Simulation summary

| formula | space group | case | functional | remark | ħω_min of the three Br normal modes (frozen host) [meV] | Br vibrational energy ħω (middle of three modes, frozen host lattice) [meV] | energy of the highest of the three local vibrational modes of Br in a frozen host lattice [meV] |
|---|---|---|---|---|---|---|---|
| cubic Pd | Fm-3m, No. 225 | bound vacancy–bromine pair, bromine with 12 Pd in its first coordination shell | r²SCAN | run without spin, though r2SCAN would give the crystal moments | 7 | 7 | 7 |
| cubic RuSi | Pm-3m, No. 221 | Br bound to the Ru vacancy, 8 Si and 4 Ru around the bromine atom | r²SCAN | - | 17 | 18 | 20 |
| cubic Mo3Si | Pm-3n, No. 223 | Br_i, most favorable site, Br coordination: 1 Si + 3 Mo, host Si off-lattice | r²SCAN | - | 32 | 32 | 34 |